First-principles data

According to DFT-r2SCAN, TaAsO4 (Pc) has a field gradient Vzz (Ta) of -17.9 ×10²¹ V/m², a field gradient's asymmetry (Ta) of 0.43, a quadrupole coupling size (Ta) of 1374 MHz, a highest NQR line (Ta) of 289 MHz, a field gradient Vzz (As) of -24.1 ×10²¹ V/m² and a field gradient's asymmetry (As) of 0.07. At the DFT-r2SCAN level, Pd6PtV2 (C2/m) shows a field gradient Vzz (V) of 1.55 ×10²¹ V/m², a field gradient's asymmetry (V) of 0.83, a quadrupole coupling size (V) of 1.95 MHz and a highest NQR line (V) of 0.387 MHz. According to r2SCAN+rVV10, Br4Cs2I2Pa (C2/m) has a field gradient Vzz (Cs) of 1.07 ×10²¹ V/m², a field gradient's asymmetry (Cs) of 0.87, a quadrupole coupling size (Cs) of 0.089 MHz, a highest NQR line (Cs) of 0.018 MHz, a field gradient Vzz (I) of 12.5 ×10²¹ V/m² and a field gradient's asymmetry (I) of 0.43. According to DFT-r2SCAN, AuO8PtS2 (C2/m) has a field gradient Vzz (S) of -1.45 ×10²¹ V/m², a field gradient's asymmetry (S) of 0.87, a quadrupole coupling size (S) of 2.43 MHz and a highest NQR line (S) of 1.36 MHz. According to DFT-r2SCAN, MgO6PdY2 (R-3) has a field gradient Vzz (Y) of 13.2 ×10²¹ V/m², a field gradient's asymmetry (Y) of 0.00, a field gradient Vzz (Mg) of 0.81 ×10²¹ V/m², a field gradient's asymmetry (Mg) of 0.00, a quadrupole coupling size (Mg) of 3.89 MHz and a highest NQR line (Mg) of 1.17 MHz. According to r2SCAN+rVV10, KCdScBr6 (P-31c) has a field gradient Vzz (Sc) of -0.26 ×10²¹ V/m², a field gradient's asymmetry (Sc) of 0.00, a quadrupole coupling size (Sc) of 1.38 MHz, a highest NQR line (Sc) of 0.296 MHz, a field gradient Vzz (Br) of -13.8 ×10²¹ V/m² and a field gradient's asymmetry (Br) of 0.41. At the DFT-r2SCAN level, AuNi2Pt (P4/mmm) shows a field gradient Vzz (Ni) of 1.88 ×10²¹ V/m², a field gradient's asymmetry (Ni) of 0.00, a quadrupole coupling size (Ni) of 7.35 MHz and a highest NQR line (Ni) of 3.67 MHz. At the DFT-r2SCAN level, Cu4Sn4Ti3 (Immm) shows a field gradient Vzz (Cu) of -1.15 ×10²¹ V/m², a field gradient's asymmetry (Cu) of 0.12, a quadrupole coupling size (Cu) of 6.13 MHz and a highest NQR line (Cu) of 3.07 MHz.